First-principles data

[rev-vdW-DF2] W3MoTe8 (space group Pm), Bi at the Te position (site 6 of 8), 6.25% Bi doping: density of states within about 0.4 eV of the Fermi level = 0.348 states/eV per atom
[r²SCAN] Ca3Hf3Sn2C2 (space group P-4m2), Ta at the Hf position (site 1 of 2), 8.33% Ta doping: density of states within about 0.4 eV of the Fermi level = 0.429 states/eV per atom
[r²SCAN] NbSe2, sheet, under +0.5% of biaxial strain in its plane: density of states within about 0.4 eV of the Fermi level = 0.691 states/eV per atom
[r²SCAN] Sc3RuIr2P3 (space group Amm2): density of states within about 0.4 eV of the Fermi level = 0.429 states/eV per atom
[PBE] L12 Pt3Ni (space group Pm-3m), neutral Pt-on-Ni antisite defect, 32 atoms per supercell: density of states within about 0.4 eV of the Fermi level = 1.464 states/eV per atom, spin polarisation near the Fermi level = -7.68 %, largest spin moment on one atom = 0.902 μB
[r2SCAN+SOC] TaW2Si6 (space group C2/m), neutral vacant Si site (next to 5 Si and 5 W), 27 atoms per supercell: density of states within about 0.4 eV of the Fermi level = 0.303 states/eV per atom
[PBE+D3(BJ)] TaSe2 (space group P6_3/mmc), neutral O interstitial, 24 atoms per supercell: density of states within about 0.4 eV of the Fermi level = 0.486 states/eV per atom
[RPBE] fcc NiH, neutral B interstitial, 32 atoms per supercell: density of states within about 0.4 eV of the Fermi level = 0.411 states/eV per atom
[PBE+rVV10L] antiperovskite Mn3AgN (space group Pm-3m): density of states within about 0.4 eV of the Fermi level = 0.608 states/eV per atom, spin polarisation near the Fermi level = -8.02 %, largest spin moment on one atom = 3.276 μB; vs observed: ordered moment = 3.1 μB (for Mn)
[PBEsol] Sn2AsP (space group P4/mmm) (remark: doubtful): density of states within about 0.4 eV of the Fermi level = 0.342 states/eV per atom
[PBE] Pt4GeSi3 (space group Pm): density of states within about 0.4 eV of the Fermi level = 0.262 states/eV per atom
[PBE] CrNbC2 (space group R-3m), neutral O interstitial, 28 atoms per supercell: density of states within about 0.4 eV of the Fermi level = 0.522 states/eV per atom, spin polarisation near the Fermi level = 25.43 %, net spin moment of the cell = 9.702 μB, largest spin moment on one atom = 1.641 μB